Simulation summary

hybrid DFT (HSE06) run on O vacancy with added N near the amorphous ZrO2/amorphous SiO2 interface, 0.3 Å into the a-ZrO2 from interface 1 (remark: one site in one model; this method missed its lab check) finished: transition level above valence band of amorphous ZrO2 (+1/-1) = 1.77 eV
hybrid DFT (HSE06) run on interstitial O atom in the vicinity of the a-ZrO2/a-Al2O3 interface, in a-Al2O3, 1.5 Å from interface 1, bonded to 1 Al + 3 Zr for q = +2 and 3 Al + 1 Zr for q = -2 (remark: one site in one model; a metastable level; the glass itself may hold the carrier; includes a wider rearrangement of the stack; not converged with the cell's size; this method missed its lab check) finished: transition level above valence band of amorphous ZrO2 (-1/-2) = 0.61 eV, transition level below conduction band of amorphous ZrO2 (-1/-2) = 4.45 eV, transition level above valence band of amorphous Al2O3 (-1/-2) = 0.61 eV, transition level below conduction band of amorphous Al2O3 (-1/-2) = 4.83 eV